Calculated properties

[rev-vdW-DF2] Co2PCl (R3m), at 2 GPa: density of states within about 0.2 eV of the Fermi level = 0.477 states/eV per atom, mean Fermi velocity = 2.532 10⁵ m/s, spin polarisation near the Fermi level = -14.63 %, largest spin moment on one atom = 1.520 μB
[PBEsol] In (P6_3/mmc, no. 194): density of states within about 0.2 eV of the Fermi level = 0.452 states/eV per atom, mean Fermi velocity = 11.95 10⁵ m/s